Calculated properties

Q: What does LDA+SOC give for 1T-TiTe2 in P-3m1?
A: The electronic density of states near the Fermi level (within about 0.2 eV) is 0.513 states/eV per atom and the mean Fermi velocity ⟨vF⟩ is 4.205 10⁵ m/s.

Q: What does DFT-PBEsol give for Mg2HfSiP4 in I-4, tetragonal (under 10 GPa)?
A: The electronic density of states near the Fermi level (within about 0.2 eV) is 0.419 states/eV per atom.

Q: What does LAK give for AuAlTe2 in P-3m1, trigonal?
A: The electronic density of states near the Fermi level (within about 0.2 eV) is 0.336 states/eV per atom and the mean Fermi velocity ⟨vF⟩ is 5.230 10⁵ m/s.

Q: What does DFT-PBE give for FeCoPtNi in Pmm2, orthorhombic (-1.6% [010] uniaxial strain)?
A: The electronic density of states near the Fermi level (within about 0.2 eV) is 0.995 states/eV per atom, the mean Fermi velocity ⟨vF⟩ is 2.832 10⁵ m/s, the spin polarization near the Fermi level is -59.91 % and the largest on-site spin moment is 2.748 μB.

Q: What does r2SCAN+rVV10 give for D022 vanadium trialuminide in I4/mmm, tetragonal ((001) plane strained biaxially by +3.6%, remaining dimensions unchanged)?
A: The electronic density of states near the Fermi level (within about 0.2 eV) is 0.233 states/eV per atom, the mean Fermi velocity ⟨vF⟩ is 1.941 10⁵ m/s, the E_strain is 36.81 meV per atom and the avg. in-plane stress (+ = tension) is 10.52 GPa.

Q: What does PBE+D3(BJ) give for NbWS2Se2 in P-6m2, hexagonal (biaxial ε∥ = +1%, (0001) plane)?
A: The electronic density of states near the Fermi level (within about 0.2 eV) is 0.502 states/eV per atom, the E_strain is 2.628 meV per atom and the avg. in-plane stress (+ = tension) is 2.313 GPa.

Q: What does LDA (VWN) give for Ge2Sn in P-3m1, trigonal?
A: The electronic density of states near the Fermi level (within about 0.2 eV) is 0.067 states/eV per atom.

Q: What does PW91 give for InGaCuO4 in R3m, rhombohedral (+1% [0001] uniaxial strain)?
A: The electronic density of states near the Fermi level (within about 0.2 eV) is 0.343 states/eV per atom, the spin polarization near the Fermi level is -85.06 % and the largest on-site spin moment is 0.605 μB.

Q: What does PBEsol+SOC give for breithauptite (NiSb) in P63/mmc (-1% biaxial strain in the (0001) plane)?
A: The electronic density of states near the Fermi level (within about 0.2 eV) is 0.473 states/eV per atom and the mean Fermi velocity ⟨vF⟩ is 6.249 10⁵ m/s.

Task: estimate the revTPSS result for In2AuAlSb4 in P-4m2, tetragonal.
Answer: electronic density of states near the Fermi level (within about 0.2 eV) 0.435 states/eV per atom

Task: estimate the DFT (LDA) result for Sn2Pd3Ge in R-3m, rhombohedral.
Answer: electronic density of states near the Fermi level (within about 0.2 eV) 0.427 states/eV per atom

Task: estimate the r2SCAN+rVV10 result for L12 Ni3Pt.
Answer: electronic density of states near the Fermi level (within about 0.2 eV) 1.242 states/eV per atom, spin polarization near the Fermi level -76.43 % and largest on-site spin moment 0.822 μB

Task: estimate the rSCAN result for SrFe2As2 (Sr-122) in I4/mmm, tetragonal.
Answer: electronic density of states near the Fermi level (within about 0.2 eV) 0.541 states/eV per atom

Q: What does DFT-PBE give for Ni3Sn2Sb2 in C2/m, monoclinic?
A: The electronic density of states near the Fermi level (within about 0.2 eV) is 0.437 states/eV per atom.

Q: What does DFT (LDA) give for a two-dimensional structure of VSnS4?
A: The electronic density of states near the Fermi level (within about 0.2 eV) is 0.534 states/eV per atom, the spin polarization near the Fermi level is 2.84 % and the largest on-site spin moment is 0.114 μB.

Q: What does DFT (LDA) give for IrAl3 in R-3m, rhombohedral?
A: The electronic density of states near the Fermi level (within about 0.2 eV) is 0.397 states/eV per atom.

Task: estimate the DFT (LDA) result for Ge2Ga2Te5 in P-3m1 (on the lattice of Ge2Sb2Te5) (remark: doubtful).
Answer: electronic density of states near the Fermi level (within about 0.2 eV) 0.329 states/eV per atom

Task: estimate the DFT-r2SCAN result for WHfCAl in R3m.
Answer: electronic density of states near the Fermi level (within about 0.2 eV) 0.447 states/eV per atom and mean Fermi velocity ⟨vF⟩ 4.078 10⁵ m/s

Q: What does DFT-PBE give for AgAl3 in P4/mmm, tetragonal (biaxial ε∥ = -1%, (001) plane)?
A: The electronic density of states near the Fermi level (within about 0.2 eV) is 0.356 states/eV per atom and the avg. in-plane stress (+ = tension) is -2.034 GPa.

Q: What does DFT-r2SCAN give for CuS in F-43m?
A: The electronic density of states near the Fermi level (within about 0.2 eV) is 0.800 states/eV per atom and the mean Fermi velocity ⟨vF⟩ is 5.019 10⁵ m/s.

Task: estimate the BLYP result for KNiS6I in P312.
Answer: electronic density of states near the Fermi level (within about 0.2 eV) 0.555 states/eV per atom

Q: What does TPSS give for SnNbS2Se2 in P3m1, trigonal?
A: The electronic density of states near the Fermi level (within about 0.2 eV) is 0.520 states/eV per atom.

Q: What does DFT-PBE give for MnHg2Sn2 in Fmmm, orthorhombic?
A: The electronic density of states near the Fermi level (within about 0.2 eV) is 0.366 states/eV per atom, the spin polarization near the Fermi level is 49.70 % and the largest on-site spin moment is 1.140 μB.

Task: estimate the RPBE+D3 result for P4S3Se3 in Cm, monoclinic (biaxial ε∥ = +2.4%, (001) plane).
Answer: electronic density of states near the Fermi level (within about 0.2 eV) 0.131 states/eV per atom

Q: What does BLYP give for NaSn2As2 in R-3m (+0.5% biaxial strain in the (0001) plane)?
A: The electronic density of states near the Fermi level (within about 0.2 eV) is 0.376 states/eV per atom, the E_strain is 0.340 meV per atom and the avg. in-plane stress (+ = tension) is 0.350 GPa.

Task: estimate the PBE+rVV10L result for cubic calcium ruthenium trioxide in Pm-3m, cubic.
Answer: electronic density of states near the Fermi level (within about 0.2 eV) 0.415 states/eV per atom, spin polarization near the Fermi level -5.17 % and largest on-site spin moment 1.332 μB

Task: estimate the DFT-r2SCAN result for Ta2Nb2TiC5 in Cm, monoclinic (biaxial ε∥ = -1.2%, (010) plane).
Answer: electronic density of states near the Fermi level (within about 0.2 eV) 0.291 states/eV per atom

Task: estimate the revPBE result for PdNi in P-3m1, trigonal (biaxial ε∥ = -2%, (0001) plane).
Answer: electronic density of states near the Fermi level (within about 0.2 eV) 1.836 states/eV per atom, mean Fermi velocity ⟨vF⟩ 2.298 10⁵ m/s, spin polarization near the Fermi level -71.84 % and largest on-site spin moment 0.835 μB

Q: What does PBE+D4+U give for Pr3ZnC in Pm-3m (on the lattice of Pr3CdC)?
A: The electronic density of states near the Fermi level (within about 0.2 eV) is 0.953 states/eV per atom, the spin polarization near the Fermi level is 0.92 % and the largest on-site spin moment is 1.991 μB.

Task: estimate the PBE+D3(BJ) result for AuGaSSe in P-6m2, hexagonal (lattice fixed to that of InGaSSe).
Answer: electronic density of states near the Fermi level (within about 0.2 eV) 0.366 states/eV per atom

Task: estimate the DFT-r2SCAN result for CaHfPd4P4 in C2/m, monoclinic.
Answer: electronic density of states near the Fermi level (within about 0.2 eV) 0.264 states/eV per atom

Q: What does TPSS give for Na4CaCS in P-6m2, hexagonal (strained +4.5% in shear between [11-20] and [0001]) (remark: doubtful)?
A: The electronic density of states near the Fermi level (within about 0.2 eV) is 0.113 states/eV per atom.